crystal & symmetry & method & modulus of rigidity [GPa] & Young's modulus [GPa] & Poisson's ratio & ρ_calc [g/cc] & bulk modulus (K) [GPa] & universal anisotropy index A^U \\
\hline
Mg6Ga5Bi & Cmmm & r²SCAN & 15.1 & 41.2 & 0.36 & 4.88 & 50.5 & 1.1 \\
cubic TiCoRuAl intermetallic & F-43m & r²SCAN & 136 & 336 & 0.24 & 7.53 & 216 & 0.01 \\
Hg6SnP4Cl6 & P213 & r²SCAN & 18.5 & 49.0 & 0.32 & 6.42 & 46.1 & 0.50 \\
monoclinic HfV3O9 (hafnium vanadium oxide) & Cc & r²SCAN+U & 25.5 & 62.1 & 0.22 & 3.61 & 35.5 & 0.79 \\